Crystal  Space group  Case  Method  Remark  Result
zincblende gallium arsenide  F-43m, No. 216  Ta substitutional on Ga, in the q = +2 charge state  DFT (r2SCAN)  such values missed their lab check, which had only other elements; one k-point can split like atoms by about 0.3 eV  mean initial-state Ga 2p binding energy shift of 12 atoms at 4.1 Å from the defect centre, relative to the pristine crystal 0.57 eV
CuAu-type In0.5Ga0.5As  -  Te–Zn complex (Te_{As}–Zn_{Ga}), alternating In and Ga (001) planes (real alloy largely random), charge state 0  DFT (r2SCAN)  such values missed their lab check, which had only other elements; one k-point can split like atoms by about 0.3 eV  initial-state Ga 2p BE shift vs. pristine bulk (one atom, 3.5 Å from defect center) 0.19 eV; mean initial-state In 3d binding energy shift of 2 atoms at 3.5 Å from the defect centre, relative to the pristine crystal 0.21 eV; mean initial-state Ga 2p binding energy shift of 2 atoms at 4.3 Å from the defect centre, relative to the pristine crystal -0.06 eV; initial-state In 3d BE shift vs. pristine bulk (one atom, 4.4 Å from defect center) -0.05 eV; mean initial-state In 3d binding energy shift of 2 atoms at 5.1 Å from the defect centre, relative to the pristine crystal -0.10 eV; initial-state Ga 2p BE shift vs. pristine bulk (one atom, 5.2 Å from defect center) -0.14 eV
beta-gallium(III) oxide  C2/m, No. 12  Be–Cl complex (Be_{Ga}–Cl_{O}), charge 0, Ga position with CN 4 and d(Ga–O) = 1.84–1.87 Å, plus O position with CN 3 and d(O–Ga) = 1.84–1.94 Å  DFT (r2SCAN)  such values missed their lab check, which had only other elements  initial-state ΔE_B(Ga 2p) w.r.t. perfect crystal (avg. of 2 atoms at r = 3.0 Å from defect center, lower-valued of 2 site types at this r) -0.03 eV; initial-state Ga 2p core-level binding energy shift relative to the pristine crystal for an atom 3.0 Å from the defect center (higher value of 2 inequivalent site types at that distance) 0.41 eV; initial-state Ga 2p BE shift vs. pristine bulk (one atom, 3.1 Å from defect center) 0.41 eV
wurtzite GaN  P63mc  Al on Ga's site next to interstitial Li, charge +1  DFT (r2SCAN)  such values missed their lab check, which had only other elements  initial-state ΔE_B(Ga 2p) w.r.t. perfect crystal (avg. of 2 atoms at r = 2.0 Å from defect center, lower-valued of 2 site types at this r) 0.63 eV; initial-state Ga 2p core-level binding energy shift relative to the pristine crystal for an atom 2.0 Å from the defect center (higher value of 2 inequivalent site types at that distance) 0.70 eV; initial-state Ga 2p BE shift vs. pristine bulk (one atom at 3.8 Å from the defect center, lower-valued of 2 distinct environments there) 0.59 eV; initial-state Ga 2p core-level binding energy shift relative to the pristine crystal, averaged over 2 atoms at 3.8 Å from the defect center (higher value of 2 inequivalent site types at that distance) 0.66 eV